Simulation summary

When Ca2N [R-3m] is calculated with revPBE, the calculated band-gap energy is 0.00 eV. We ran r²SCAN on ordered Mg0.5Zn0.5Se [P3m1] and found that its calculated band-gap energy is 2.24 eV. When K3NaH4 [Pm-3m] is calculated with HSE06@PBE, the calculated band-gap energy is 3.23 eV. We ran GGA-PBEsol on 3R-AgGaO2 and found that its calculated band-gap energy is 0.65 eV. Measurements on it find a band gap of 2.38 eV (α, delafossite).